formula, case, functional, remark, "O 1s BE (vs. E_vac of the adsorbate-free surface, one-point calibration to experiment) [eV]", EB(O 1s) − EB(substrate O 1s) [eV]
α-cristobalite SiO2(101) with 2.4 OSiMe3 and 2.4 OH per nm², "surface O atom (bonded to 2 Si, and to S of the adsorbate; 2.7 Å below the adsorbate-free surface's top heavy atom) beside adsorbed atomic S, coverage 0.61 per nm²", PBEsol ΔSCF on r2SCAN+rVV10 geometries, "its lab check passed, but had no case like this; one of several forms of this termination; at best metastable, as a reacted form is lower", 538.82, 1.60